DFT results

Task: estimate the DFT-PBEsol result for Pb replacing Sb in rhombohedral Mn₂Pd₄SnSb in R-3m (1-in-4 replacement).
Answer: substitution energy E_sub 0.59 eV

Task: estimate the DFT-PBEsol result for tetragonal La₂Rh₄InSn₃ in P-4m2.
Answer: density of states within about 0.4 eV of the Fermi energy 0.703 states/eV per atom